DFT results

HISS run on V_In–2H complex near the interface of a-HfO2 on a-In2O3, 0.8 Å into the amorphous In2O3 from interface 1 (remark: one site in one model; a metastable level in HSE06; the glass itself may hold the carrier; involves a charge at which the stack's own anions bond to each other; the same calculation in HSE06 missed its lab check) finished: (+1/0) charge transition level above the VBM of amorphous In2O3 = 1.99 eV